Simulation summary

| Crystal | Symmetry | System | Theory | Result |
|---|---|---|---|---|
| stannite-type CuMn2InSe4 | I-42m | -2.25% biaxial strain in the (001) plane, other dimensions held | GGA-PBEsol | lowest zone-centre optic mode frequency (negative when imaginary) 44.65 cm-1 |
| NaH | P6₃/mmc | - | r²SCAN | static dielectric constant 9 |